First-principles data

Crystal & Symmetry & System & Functional & Remark & Result \\
\hline
RbInSn$_2$Se$_6$ & P1 & - & HSE06 & - & calculated minimum direct energy gap 2.19 eV \\
PrSeS & P2$_1$/c & - & HSE06 & 4f levels left out & calculated minimum direct energy gap 1.46 eV \\
Ba$_2$ZnN$_2$ & I4/mmm & - & HSE06 & - & calculated minimum direct energy gap 1.34 eV \\
LuBiCl$_6$ & P-6 & - & HSE06 & - & calculated minimum direct energy gap 4.47 eV \\
RbScO$_2$ & P6$_3$/mmc & - & r2SCAN & - & calculated minimum direct energy gap 4.44 eV \\
scheelite-type NaReO$_4$ & - & - & HSE06 & - & calculated minimum direct energy gap 5.04 eV \\
KNaFeO$_3$ & Cmcm & - & r²SCAN+U & - & calculated minimum direct energy gap 0.36 eV \\
SrOsNbO$_6$ & P312 & - & r2SCAN & - & calculated minimum direct energy gap 1.51 eV \\
Cs$_4$Co$_3$O$_8$ & P-4 & - & r²SCAN+U & - & calculated minimum direct energy gap 0.88 eV \\
Rb$_4$CoO$_2$F$_3$ & P4/nmm & - & r2SCAN & - & calculated minimum direct energy gap 1.63 eV \\
SbAsO$_4$ & P2$_1$/m & - & r²SCAN+rVV10 & - & calculated minimum direct energy gap 4.07 eV \\
LiCaZnO$_2$F & P3m1 & - & HSE06 & - & calculated minimum direct energy gap 4.16 eV; crystallographic density D$_x$ 3.55 g/cc \\
Tl2Cu2TiS4 & P42/mcm & - & HSE06 & - & calculated minimum direct energy gap 2.23 eV \\
Lu$_2$Hf$_6$O$_{15}$ & P1 & spin polarization neglected & r²SCANh & - & calculated minimum direct energy gap 5.82 eV; crystallographic density D$_x$ 10.34 g/cc \\
CsFeO3 & P63/mmc & - & r²SCAN+U & - & calculated minimum direct energy gap 1.40 eV \\
CsMnF$_3$ & R-3m & - & r2SCAN & - & calculated minimum direct energy gap 3.65 eV \\